DFT results

r2SCAN+rVV10 gives a (111) slab of inverse perovskite InLa3O (terminated by a half-occupied layer of O, with La3In beneath) a surface energy γ of 1.18 J/m^2.
hybrid DFT (HSE06) gives a (011) slab of LiYW2O8 (lithium yttrium tungstate) (#13) (terminated by a half-occupied layer of Li2O2, with O beneath, from the bulk band edges) a conduction band minimum below the vacuum level of 3.65 eV.
DFT (r2SCAN) gives a (10-11) slab of Th3N4 (thorium(IV) nitride) (#166) (N-terminated, with Th beneath) an energy of the lowest unoccupied surface state below the CBM of 1.39 eV and a direction-averaged surface stress (tensile positive) of -1.3 N/m.
DFT (r2SCAN) gives a (20-1) slab of Sn5Co2La4 (#12) (terminated by a half-occupied layer of Sn, with La beneath) a surface energy γ of 0.82 J/m^2.
DFT (r2SCAN) gives Mg on the Si site in 4H-silicon carbide (#186) an ε(0/+1) − E_v of 0.02 eV, an ε(-1/0) − E_v of 0.43 eV and an ε(-2/-1) − E_v of 0.88 eV.
DFT (r2SCAN) predicts that a (110) slab of Sn7Mn8La21C12 (#225) (terminated by 2 Sn, with 2 La and 5 La beneath) has a surface energy γ of 1.01 J/m^2.
r2SCAN+rVV10 predicts that the (100) surface of HIO3 (P212121) (ending in O over H, I and O) has a direction-averaged surface stress (tensile positive) of 0.0 N/m.
hybrid DFT (HSE06) gives Se on Br's site in PbIBr (Pnma) an ε(+1/+3) − E_v of 0.67 eV, an E_c − ε(+1/+3) of 2.59 eV, an ε(-1/+1) − E_v of 0.98 eV and an E_c − ε(-1/+1) of 2.28 eV.
r2SCAN with HSE06 band edges predicts that Mg on the Al site in Al4Y2Sr6O15 (#5) (site 4c at 0.19 0.05 0.76, in the growth that favours it most) has a formation energy with the Fermi level at midgap of 0.19 eV.
r2SCAN+rVV10 with HSE06 band edges predicts that a Sb vacancy in cubic potassium antimonide has an unpaired electron count at charge +2 of 1 and an unpaired electron count at charge +1 of 0.00.
hybrid DFT (HSE06) predicts that a (-112) slab of TbNaP2S6 (#2) (terminated by a half-occupied layer of S, with a half-occupied layer of S and S beneath, from the bulk band edges) (remark: 4f levels left out) has a conduction band minimum below the vacuum level of 3.23 eV.
r2SCAN with HSE06 band edges predicts that an interstitial H atom in In3Ru (#136) has an ε(0/+1) − E_v of 0.55 eV and an E_c − ε(0/+1) of 0.02 eV.
DFT (r2SCAN) predicts that a (107) slab of Cu6Ca2P5 (#139) (Cu-terminated, with CuP beneath) has a surface energy γ of 0.63 J/m^2.
r2SCAN+rVV10 gives C6H7ClCoN2O3 (#14) an energy cost of exfoliation per unit area (ΔE_exf) of 28.2 meV/Å², a per-atom exfoliation energy of 48 meV atom⁻¹, an exfoliation energy without layer relaxation of 35.7 meV/Å² and a single-layer ionization energy (IE) of 5.51 eV.
hybrid DFT (HSE06) predicts that an interstitial H atom in InZn3CuS5 (#1) has an ε(-1/+1) − E_v of 1.62 eV and an E_c − ε(-1/+1) of 0.55 eV.
r2SCAN with HSE06 band edges gives La on the Ca site in TiCa2O4 (#62) (site 4c at 0.22 0.25 0.49) (remark: further charges may be stable) an emission linewidth at 300 K for hole capture by the 0 charge state of 0.75 eV.